Si(OEt)4 adsorbed on bare Rh(111), molecular adsorption, coverage 1.01 nm⁻²; rev-vdW-DF2; d_min(O_ads-Rh_surf): 2.40 angstrom